Simulation summary

r2SCAN meta-GGA predicts that monoclinic Pd8Cr2V (C2/m, no. 12) has a shortest Cr–Pd bond length of 2.67 Å, a shortest V–Pd bond length of 2.68 Å and a nearest-neighbour spacing d(Pd–Pd) of 2.72 Å.